PET-OMAD-S (machine-learned potential) predicts that a (1 0 0) slab of WMoN$_{2}$ in Imm2 (film 5.7 angstroms in thickness) has a surface energy of 1.91 J/m2. r2SCAN meta-GGA gives a (1 0 0) slab of Ti$_{3}$CN$_{2}$ in C2/m (film 4.5 angstroms in thickness) a surface energy of 3.67 J/m2. DFT (PBE) gives a (11$\bar{2}$0) slab of NiCu$_{2}$Al in P3m1 (film 4.0 angstroms in thickness) a surface energy of 1.55 J/m2. revPBE gives the (100) surface of NiCu in C2/m (8.1 Å film) (remark: doubtful: it includes the strain energy of another functional's geometry) a surface energy of 1.70 J/m2. DFT (PBE) gives a (10$\bar{1}$0) slab of VMoN$_{2}$ in P6$_{3}$/mmc (film 4.8 angstroms in thickness) a surface energy of 2.32 J/m2. bond-order (force field) gives a (1 0 0) slab of Cd$_{2}$ZnTe$_{3}$ in I$\bar{4}$m2 (film 9.1 angstroms in thickness) a surface energy of 0.62 J/m2. DFT (PBEsol) gives a (0 1 0) slab of TaNbW$_{2}$Mo$_{2}$ in Amm2 (film 9.0 angstroms in thickness) a surface energy of 3.06 J/m2. DFT (PBEsol) gives a (0 0 1) slab of CoPt in Pmma (film 18.2 angstroms in thickness) a surface energy of 2.12 J/m2. DFT (PBE) predicts that the (001) surface of TiMo in P21/m (15.2 Å film) has a surface energy of 2.21 J/m2. DFT (PBEsol) gives a (10$\bar{1}$0) slab of 2H-gallium phosphide (film 6.6 angstroms in thickness) a surface energy of 0.74 J/m2. As measured, GaP (F-43m) has a surface energy of 1.5 J/m² (single crystal, (110) face, indentation bend fracture). DFT (PBE) predicts that a (1 1 0) slab of HfSiO$_{4}$ (hafnium silicate) in F$\bar{4}$3m (film 8.7 angstroms in thickness) (remark: doubtful: it includes the strain energy of another functional's geometry) has a surface energy of 1.57 J/m2. DFT (PBEsol) predicts that a (1 0 0) slab of Fe$_{4}$Ni in C2/m (film 17.2 angstroms in thickness) has a surface energy of 3.15 J/m2.